First-principles data

Calculations on a surface Al atom (bonded to 9 Al, and to O of the adsorbate; 0.1 Å above the adsorbate-free surface's top heavy atom; one of 3 alike) beside reacted O3 (split into 3 × O (on Al)) on bare (111)-oriented aluminum surface (θ = 0.91 nm⁻²) with r2SCAN+rVV10 (remark: other products may be lower) yield a shortest bond length Al-Al of 2.77 Å, a longest bond length Al-Al of 2.88 Å and a bond length Al-O (to the adsorbate) of 1.83 Å.